Computed values

FeIrF$_6$ (space group R$\bar{3}$) by r²SCAN => energy of formation -2.07 eV/atom
Ti$_2$VRh$_3$As$_3$ (space group I$\bar{4}$m2) by GGA-PBE => energy of formation -0.71 eV/atom
CrAsTe (space group Pmn2$_1$) by GGA-PBE => energy of formation -0.12 eV/atom
MgAl2S4 (space group Pc) by r²SCAN => energy of formation -1.39 eV/atom